Calculated properties

transition-state theory on r2SCAN+rVV10 run on amorphous TiO2 surface with an OH density of 4.1 nm⁻², H2O adsorbed on a full inhibitor layer of ethanol (bound by EtOH + OH* → C2H5O* + H2O; 4.1 per nm²), 1.46 nm² cell, gas at 10 Pa (remark: this method missed its lab check on layers' densities and losses; one patch of a glass that a learned potential made) finished: log10 θ_eq of the intact molecule at 250 °C, neglecting reactions = -4.5
HSE06 run on gallium phosphide GaP, P vacancy, charge -2, spin 1/2, about C2 symmetry, nucleus: P with 4 Ga at 2.36 to 2.58 Å, 4.01 Å from the atom with the most spin, mean of 2 alike (remark: this charge is never the stable one; rough, as it's sensitive to the k-mesh; the isotropic part lacks core polarization) finished: A_iso(³¹P) = 75.0 MHz, axial hyperfine parameter b of phosphorus-31 (with A∥ = a + 2b) = 3.91 MHz
PBEsol run on c-BAs, Cl in an interstitial position, in the lowest form on its migration path (remark: not checked against measurements) finished: algebraically smallest eigenvalue of P_ij, the elastic dipole tensor, in the +1 charge state with E_F at the valence-band edge (positive if the crystal expands) = 8.1 eV, median eigenvalue of P_ij for q = +1 and E_F = E_v (positive = lattice expansion) = 11.5 eV, P_1 in the +1 charge state for E_F = E_v (elastic dipole principal values ordered P_1 ≥ P_2 ≥ P_3, positive for dilatation of the crystal) = 41.2 eV
PBEsol ΔSCF on HSE06 geometries run on SiO2/4H-SiC (polar faces, model 3), C atom (bonded to 4 Si at 1.86 to 1.90 Å; 0.7 Å into the 4H-SiC from the interface at the C face (000-1) of 4H-SiC) in a stack (remark: atoms' shifts narrowly missed their lab check; one small model of the interface) finished: ΔBE(C 1s) vs. the 4H-SiC interior mean = 0.29 eV, initial-state part of the C 1s XPS chemical shift, measured from the mean peak position inside the 4H-SiC = 0.10 eV, core-hole screening contribution to the C 1s shift with respect to the average line in the interior of the 4H-SiC = 0.19 eV
HSE06-D3(BJ)//r2SCAN+rVV10 with a ωB97M-V cluster correction run on hydrogen-terminated silicon (111) with one Si-H bond per top-layer atom, etch step (*Si)GeF3 + H2O(g) → *SiH + GeF3(OH)(g) (H2O breaking the last Ge-Si back bond), 1.15 nm² cell (remark: r2SCAN+rVV10 missed its lab check on barriers) finished: activation barrier relative to the adsorbed reactants = 2.56 eV, E(TS) − E(separated reactants) = 2.26 eV, E_a,rev (from adsorbed products) = 2.01 eV, overall activation energy (maximum energy rise from any state to any later state, desorption included) = 2.56 eV
harmonic transition-state theory on rev-vdW-DF2 run on the reaction Ru(PF3)2* → Ru(PF3)* + PF3* on Ru(0001) (remark: this method missed its lab check on barriers; a bond is so stretched that an adsorbate may be little more than its pieces; a ligand is bound by another atom than usual; an earlier saddle may be higher) finished: log10 k_b (s⁻¹ per site, unit coverages) at 300 °C = 4.0
rev-vdW-DF2 run on reaction C2H6(a) → C2H5(a) + H(a) on IrSi(011), Si termination, b < a < c axis convention (remark: this method missed its lab check) finished: activation barrier relative to the adsorbed reactant = 0.99 eV, E_TS relative to the gas-phase reactant = 0.74 eV
r2SCAN+rVV10 on rescaled r2SCAN geometries run on tantalum nitride TaN [P-6m2, hexagonal], O bound to the N vacancy, O next to 6 Ta and 8 N (remark: not checked against measurements) finished: interstitial O–vacancy binding energy without zero-point correction (positive = attractive) = 6.05 eV, E_b(O–vacancy) for interstitial O (positive = bound, incl. r²SCAN ZPE) = 6.10 eV
PBEsol run on fcc Cu bicrystal with substitutional Ge at its Σ5 (210)[001] symmetric tilt boundary, one Ge atom per 0.14 nm² of boundary, pulled along its normal at 0 K with the lateral lattice held, 30-site bicrystal 3.6 Å across at its narrowest with boundaries 12 Å apart, strain counted from the clean bicrystal's length, tension positive (remark: not fully relaxed) finished: stress along the loading direction at 18% strain = 11.1 GPa
r2SCAN+rVV10 on rescaled rev-vdW-DF2 geometries run on one F atom filling a single Al vacancy 4.2 Å beneath the Al/Ru-terminated (110) facet of RuAl (remark: the same calculation in rev-vdW-DF2 missed its lab check on pure metals; the slab may have a lower magnetic state) finished: E_sub (F from HF(g) − ½H2(g), Al to Al(s)) = 5.91 eV
ωB97M-V/C-PCM//B3LYP-D4 run on the aqueous cleavage of the Ta-O bond of TaO(OH)2-OTaO(OH)2 (a cluster model of Ta2O5) by HO2⁻ (keeping its O-O bond), 3 further explicit waters, etchant at 1 mol/L, a path on which the metal first binds the new group (remark: this method missed its lab check; rough, as its top isn't a saddle; the metal has fewer neighbors than in many solids, so may react far more easily than its film; the metal may hold too few waters; ωB97M-V's barriers on metals are below measured ones; forms with a further bridge, which can be much lower, were left out) finished: effective activation Gibbs energy at 25 °C (maximum rise above the lowest preceding minimum, reactants and off-path minima included) = 70.5 kJ/mol, log10 of the pseudo-first-order Eyring rate constant per bond in s⁻¹ at 25 °C and 1 mol/L etchant = 0.4
r2SCAN run on tin-doped Hf0.5Zr0.5O2, orthorhombic, space group Pbcn (No. 60), 6.25% cation-site doping, stress-free, one quasi-random Hf15Zr15Sn2O64 cell (remark: not checked against measurements) finished: energy relative to the polar orthorhombic Pca2_1 phase = 22.0 meV per formula unit